formula; symmetry; case; method; remark; formation energy with the Fermi level at midgap [eV]; defect charge state q (EF at midgap) [e]
cubic La2O3; Ia-3; N on O's site, with the pure elements as reservoirs; r2SCAN with HSE06 band edges; not checked against measurements; 5.29; -1